We ran r2SCAN meta-GGA on a Va_Ca (q = 0) center (8-fold site) in Ca5Ga2Al (Fmmm) (32-atom supercell, referenced to the pure elements) and found that its E_form is 2.21 eV.